Simulation summary

CCHCC(O)CH2CH2CC(a) → CH2C(O)CCHC(a) + CH2CC(a) on the iridium (100) surface; rev-vdW-DF2 (remark: not checked against measurements); reaction energy (each species adsorbed separately): -0.16 eV
the reaction CH3CHCHC(CH3)O* → CH3CCHC(CH3)O* + H* on Al-terminated Ni2Al3(10-11); optB88-vdW//rev-vdW-DF2 (remark: not checked against measurements); reaction energy (each species adsorbed separately): 0.39 eV
Cl-covered Ni(111) (4.8 Cl atoms per nm² on the terrace), etch step *NiCl + *Cl → NiCl2(g) (the Ni is an adatom, and takes Cl from the terrace), 0.83 nm² cell; RPBE//r2SCAN+rVV10 (remark: not checked against measurements; another form of the site takes a further ligand with no barrier; the open-shell product is less sure); reaction energy (to the separated products): 1.02 eV
CH2CCH2O(ads) → CHCCH2O(ads) + H(ads) on the Co(0001) surface; rev-vdW-DF2 (remark: not checked against measurements); reaction energy (each species adsorbed separately): -0.65 eV
the reaction SiH2OH* → SiH2* + OH* on Si-terminated Mo5Si3(110); optB88-vdW//rev-vdW-DF2 (remark: not checked against measurements); reaction energy (each species adsorbed separately): 0.33 eV
(100) silicon with a 2×1 dimer reconstruction and every dimer atom singly H-terminated, etch step (*Si)SiI3 → *SiI + SiI2(g) (SiI2 leaving; once the site has reacted with 2 HI), 1.18 nm² cell; HSE06-D3(BJ)//r2SCAN+rVV10 (remark: not checked against measurements; may include the relief of strain in an etched pit); reaction energy (to the adsorbed products, before desorption): 0.97 eV
NH3* → NH2* + H* step on a η2-CuAl(001) slab with Al/Cu termination, Miller indices referred to axes b < c < a; r2SCAN+rVV10//rev-vdW-DF2 (remark: not checked against measurements); reaction energy (each species adsorbed separately): -0.20 eV
(01-12) surface of α-AlF3 at its hexacoordinate site, ligand transfer F* + AlCl(CH3)2 → CH3* + AlFCl(CH3), which hands CH3 to a top Al atom (originally bonded to 6 F; already with 2 CH3 in place of as many F), 1.92 nm² cell; rev-vdW-DF2//r2SCAN+rVV10 (remark: not checked against measurements; other bonds change too); reaction energy (from the separated reactants to the separated products): 0.58 eV; reaction energy (from the separated reactants to the adsorbed products, before desorption): -1.42 eV; desorption energy of the gaseous product: 2.00 eV
dimerized Si0.5Ge0.5(100)-(2×1) with all dimer atoms singly capped by hydrogen, etch step (*Ge)(*GeH)(*Si)SiH → the surface without it + SiH2(g) (SiH2 leaving, with its neighbour's H), at the Si that starts bonded to H at 1.49, Si at 2.36, Ge at 2.40 and Ge at 2.45 Å, whose 2.40 Å bond breaks, whose 2.36 Å bond breaks, whose 2.45 Å bond breaks, 1.22 nm² cell; HSE06-D3(BJ)//r2SCAN+rVV10 (remark: r2SCAN+rVV10 missed its lab check on desorption; for the first to leave a perfect terrace; one random arrangement of the alloy; other bonds change too); reaction energy (to the separated products): 5.88 eV
HCHO* → CH2* + O* on Cp-precovered Ru(0001) (1.9 Cp/nm²), 1.59 nm² cell; RPBE//rev-vdW-DF2 (remark: not checked against measurements); reaction energy (each species adsorbed separately): -0.87 eV
the reaction BH3* → BH2* + H* on Mo(321) precovered with 3.6 N(CH3)2 per nm², 1.11 nm² cell; rev-vdW-DF2 (remark: not checked against measurements; the layer rearranges into a higher form than its reference, and a lower one may exist); reaction energy (each species adsorbed separately): -0.56 eV
reaction RhO(EtCp)* → Rh(EtCp)* + O* on Rh(100); rev-vdW-DF2 (remark: this method puts whole depositions too far uphill; a bond is so stretched that an adsorbate may be little more than its pieces); reaction energy (each species adsorbed separately): -0.08 eV
clean β-Ga2O3(010), reaction H2 → H* + H* (dissociative adsorption), 1.37 nm² cell; HSE06-D3(BJ)//r2SCAN+rVV10 (remark: not checked against measurements; a product with both H on O may be much lower); reaction energy (from the separated reactants to the product): -1.10 eV
reaction Ti(CH3)2Cp2* → Ti(cyclo[CCHCHCHCH])(CH3)2(Cp)* + H* on Si/Ti-terminated Ti5Si3(0001); r2SCAN+rVV10//rev-vdW-DF2 (remark: this method puts whole depositions too far uphill; run without spin, with rev-vdW-DF2's change with spin added; the program warned about an electronic state; an adsorbate's ring lies on the surface, and has nearly left its metal); reaction energy (each species adsorbed separately): -1.55 eV
reaction Hf(N(CH3)2)(Cp)* → Hf(N(CH3)2)* + (Cp)* on Si-terminated HfSi(210) (axes b < c < a); optB88-vdW//rev-vdW-DF2 (remark: this method puts whole depositions too far uphill); reaction energy (each species adsorbed separately): 1.46 eV
hydroxylated monoclinic HfO2(-111), with 2.3 terminal OH and 2.3 bridging OH per nm², reaction O-SiH2(NEt2)* + H2O → O-SiH2(OH)* + HNEt2 (co-reactant's ligand exchange; following O-H* + SiH2(NEt2)2 → O-SiH2(NEt2)* + HNEt2; the grafted Si is bonded to one O of the surface), 1.31 nm² cell; RPBE//r2SCAN+rVV10 (remark: not checked against measurements; the by-product is still bonded); reaction energy (from the separated reactants to the adsorbed products, before desorption): -0.27 eV; desorption energy of the gaseous product: -1.01 eV